First-principles data

Q: What does r2SCAN give for thallium zinc phosphate (TlZnPO4) (space group P2_1)?
A: The maximum thickness-shear electromechanical coupling coefficient k² is 1.7 %, the maximum clamped-film piezoelectric constant e_31,f is 0.32 C m⁻² and the highest piezoelectric harvester figure of merit is 0.86 GPa.

Q: What does r²SCAN+rVV10 and r²SCAN give for SrLaSbTe (space group R3m)?
A: The maximum thickness-shear electromechanical coupling coefficient k² is 0.2 %, the maximum clamped-film piezoelectric constant e_31,f is 0.11 C m⁻² and the highest piezoelectric harvester figure of merit is 0.08 GPa.

Q: What does r²SCAN+U and HSE06 give for Sr3Co2NbO9 (strontium cobalt niobium oxide) (space group C2)?
A: The maximum thickness-shear electromechanical coupling coefficient k² is 23.0 %, the maximum clamped-film piezoelectric constant e_31,f is 5.85 C m⁻² and the highest piezoelectric harvester figure of merit is 48.2 GPa.

Task: estimate the r2SCAN result for Rb2Li5B7O14 (space group Ama2).
Answer: maximum thickness-shear electromechanical coupling coefficient k² 1.2 %, maximum clamped-film piezoelectric constant e_31,f 0.25 C m⁻² and highest piezoelectric harvester figure of merit 1.1 GPa

Q: What does r²SCAN+U and HSE06 give for YBi2NiO6 (yttrium bismuth nickel oxide) (space group R3)?
A: The maximum thickness-shear electromechanical coupling coefficient k² is 17.0 %, the maximum clamped-film piezoelectric constant e_31,f is 3.19 C m⁻² and the highest piezoelectric harvester figure of merit is 25.8 GPa.

Task: estimate the r2SCAN result for RhSi3P3 (space group P21).
Answer: maximum thickness-shear electromechanical coupling coefficient k² 0.0 %, maximum clamped-film piezoelectric constant e_31,f 0.10 C m⁻² and highest piezoelectric harvester figure of merit 0.06 GPa

Task: estimate the r²SCAN+rVV10 and r²SCAN result for 4H-lead diiodide.
Answer: maximum thickness-shear electromechanical coupling coefficient k² 0.4 %, maximum clamped-film piezoelectric constant e_31,f 0.07 C m⁻² and highest piezoelectric harvester figure of merit 0.04 GPa

Task: estimate the r2SCAN result for ordered Ge0.4375Si0.5625 (space group Pm).
Answer: maximum thickness-shear electromechanical coupling coefficient k² 0.0 %, maximum clamped-film piezoelectric constant e_31,f 0.00 C m⁻² and highest piezoelectric harvester figure of merit 0 GPa

Task: estimate the r²SCAN+U and HSE06 result for BaSr2Mn2Si4O14 (space group C2).
Answer: maximum thickness-shear electromechanical coupling coefficient k² 12.7 %, maximum clamped-film piezoelectric constant e_31,f 0.94 C m⁻² and highest piezoelectric harvester figure of merit 10.6 GPa

Task: estimate the r²SCAN+rVV10 and r²SCAN result for Ag2CuVTe4 (silver copper vanadium telluride) (space group P-42m).
Answer: maximum thickness-shear electromechanical coupling coefficient k² 3.0 %, maximum clamped-film piezoelectric constant e_31,f 0.23 C m⁻² and highest piezoelectric harvester figure of merit 0.56 GPa

Task: estimate the r²SCAN+rVV10 and r²SCAN result for ZnIn2TeS3 (space group P1).
Answer: maximum thickness-shear electromechanical coupling coefficient k² 3.2 %, maximum clamped-film piezoelectric constant e_31,f 0.29 C m⁻² and highest piezoelectric harvester figure of merit 0.9 GPa

Q: What does r²SCAN+rVV10 and r²SCAN give for HgIn2Se4 (space group I-4)?
A: The maximum thickness-shear electromechanical coupling coefficient k² is 3.9 %, the maximum clamped-film piezoelectric constant e_31,f is 0.33 C m⁻² and the highest piezoelectric harvester figure of merit is 1.0 GPa.

Q: What does r²SCAN+rVV10 and r²SCAN give for Mg2TeSe (space group I-42d)?
A: The maximum thickness-shear electromechanical coupling coefficient k² is 2.8 %, the maximum clamped-film piezoelectric constant e_31,f is 0.21 C m⁻² and the highest piezoelectric harvester figure of merit is 0.7 GPa.

Q: What does r2SCAN give for zinc(II) sulfide (ZnS) (space group P3m1)?
A: The maximum thickness-shear electromechanical coupling coefficient k² is 0.5 %, the maximum clamped-film piezoelectric constant e_31,f is 0.14 C m⁻² and the highest piezoelectric harvester figure of merit is 0.25 GPa.

Task: estimate the r2SCAN result for aluminium arsenate (AlAsO4) (space group I-4).
Answer: maximum thickness-shear electromechanical coupling coefficient k² 3.9 %, maximum clamped-film piezoelectric constant e_31,f 0.30 C m⁻² and highest piezoelectric harvester figure of merit 2.4 GPa

Task: estimate the r2SCAN result for ordered Mg0.5Zn0.5Co2S4 (space group F-43m).
Answer: maximum thickness-shear electromechanical coupling coefficient k² 0.4 %, maximum clamped-film piezoelectric constant e_31,f 0.17 C m⁻² and highest piezoelectric harvester figure of merit 0.26 GPa

Task: estimate the r2SCAN result for YCuSc4S8 (yttrium copper scandium sulfide) (space group R3m).
Answer: maximum thickness-shear electromechanical coupling coefficient k² 0.3 %, maximum clamped-film piezoelectric constant e_31,f 0.13 C m⁻² and highest piezoelectric harvester figure of merit 0.13 GPa

Q: What does r2SCAN give for Sr3AlSbO7 (space group I4mm)?
A: The maximum thickness-shear electromechanical coupling coefficient k² is 10.5 %, the maximum clamped-film piezoelectric constant e_31,f is 1.12 C m⁻² and the highest piezoelectric harvester figure of merit is 8.2 GPa.

Q: What does r2SCAN give for Si2BP (space group I-42d)?
A: The maximum thickness-shear electromechanical coupling coefficient k² is 0.3 %, the maximum clamped-film piezoelectric constant e_31,f is 0.22 C m⁻² and the highest piezoelectric harvester figure of merit is 0.5 GPa.

Q: What does r2SCAN give for Mg2ZnSeS2 (space group Cmc2_1)?
A: The maximum thickness-shear electromechanical coupling coefficient k² is 3.3 %, the maximum clamped-film piezoelectric constant e_31,f is 0.34 C m⁻² and the highest piezoelectric harvester figure of merit is 1.7 GPa.

Task: estimate the r²SCAN+rVV10 and r²SCAN result for Rb3SbS3 (space group P2_13).
Answer: maximum thickness-shear electromechanical coupling coefficient k² 0.3 %, maximum clamped-film piezoelectric constant e_31,f 0.04 C m⁻² and highest piezoelectric harvester figure of merit 0.03 GPa

Task: estimate the r2SCAN result for SrCu2SiS4 (space group I-42m).
Answer: maximum thickness-shear electromechanical coupling coefficient k² 2.8 %, maximum clamped-film piezoelectric constant e_31,f 0.36 C m⁻² and highest piezoelectric harvester figure of merit 1.4 GPa

Q: What does r²SCAN+rVV10 and r²SCAN give for CaMg2SbAs (space group P3m1)?
A: The maximum thickness-shear electromechanical coupling coefficient k² is 0.1 %, the maximum clamped-film piezoelectric constant e_31,f is 0.07 C m⁻² and the highest piezoelectric harvester figure of merit is 0.04 GPa.

Q: What does r²SCAN+rVV10 and r²SCAN give for GaAlTe3 (space group Cc)?
A: The maximum thickness-shear electromechanical coupling coefficient k² is 0.6 %, the maximum clamped-film piezoelectric constant e_31,f is 0.13 C m⁻² and the highest piezoelectric harvester figure of merit is 0.17 GPa.

Task: estimate the r2SCAN result for TlZnAsO4 (space group P2_1).
Answer: maximum thickness-shear electromechanical coupling coefficient k² 1.8 %, maximum clamped-film piezoelectric constant e_31,f 0.27 C m⁻² and highest piezoelectric harvester figure of merit 0.65 GPa

Q: What does r2SCAN give for AuAsO4 (space group I-4)?
A: The maximum thickness-shear electromechanical coupling coefficient k² is 2.5 %, the maximum clamped-film piezoelectric constant e_31,f is 0.35 C m⁻² and the highest piezoelectric harvester figure of merit is 2.2 GPa.

Task: estimate the r²SCAN+U result for BaNiTeO6 (space group P312).
Answer: maximum thickness-shear electromechanical coupling coefficient k² 3.0 %, maximum clamped-film piezoelectric constant e_31,f 0.61 C m⁻² and highest piezoelectric harvester figure of merit 3.5 GPa

Task: estimate the r2SCAN result for La6Al2SiS14 (space group P3).
Answer: maximum thickness-shear electromechanical coupling coefficient k² 3.5 %, maximum clamped-film piezoelectric constant e_31,f 0.65 C m⁻² and highest piezoelectric harvester figure of merit 2.6 GPa

Q: What does r²SCAN and HSE06 give for manganese iodate (Mn(IO3)2) (space group P2_1)?
A: The maximum thickness-shear electromechanical coupling coefficient k² is 26.5 %, the maximum clamped-film piezoelectric constant e_31,f is 0.36 C m⁻² and the highest piezoelectric harvester figure of merit is 1.4 GPa.

Q: What does r2SCAN give for wurtzstannite Cu2HgGeS4?
A: The maximum thickness-shear electromechanical coupling coefficient k² is 1.9 %, the maximum clamped-film piezoelectric constant e_31,f is 0.44 C m⁻² and the highest piezoelectric harvester figure of merit is 1.4 GPa.

Task: estimate the r2SCAN result for CuPt-ordered InGaP2 (space group R3m).
Answer: maximum thickness-shear electromechanical coupling coefficient k² 0.1 %, maximum clamped-film piezoelectric constant e_31,f 0.11 C m⁻² and highest piezoelectric harvester figure of merit 0.1 GPa

Task: estimate the r²SCAN+rVV10 and r²SCAN result for CuInSiSe4 (space group I-4).
Answer: maximum thickness-shear electromechanical coupling coefficient k² 1.9 %, maximum clamped-film piezoelectric constant e_31,f 0.29 C m⁻² and highest piezoelectric harvester figure of merit 0.93 GPa